compound, space group, system, functional, remark, bond-stretching force constant k between Au and its nearest P neighbor [eV/Å²], k_stretch(Au–P) for the 2nd–4th closest P atoms to Au [eV/Å²]
cubic indium phosphide, F4̄3m, "point defect Au_In, neutral charge state, spin magnetic moment 2 μ_B", r²SCAN, sensitive to a small gap between the defect's levels, 4.4, 3.0